Calculated properties

crystal, case, functional, remark, lowest-formation-energy charge state across the whole amorphous InGaZnO4 band gap [e]
Sn_Ga with added H near the a-HfO2/a-InGaZnO4 interface, 1.2 Å into the amorphous InGaZnO4 from interface 1, DFT-r2SCAN, one site in one model; shallow levels aren't counted; includes a wider rearrangement of the stack, 2
In_Si defect near the interface between amorphous SiO2 and the amorphous InGaZnO4 beneath it, "0.9 Å into the amorphous SiO2 from interface 2, at a site bonded to 4 O", TASK, one site in one model; shallow levels aren't counted; includes a wider rearrangement of the stack, -1
Hf on Ga's site near the interface of amorphous Al2O3 on amorphous InGaZnO4, "0.4 Å into the amorphous InGaZnO4 from interface 2, at a site bonded to 5 O", DFT-HSE06, one site in one model; shallow levels aren't counted, 1